Q: What does DFT (PBEsol) give for Pb2SnSi3Ge6 in P31m (biaxial ε_∥ = -0.8%, (0001) plane)?
A: The min. optical phonon freq. at Γ (imag. as negative) is 36.90 cm^-1.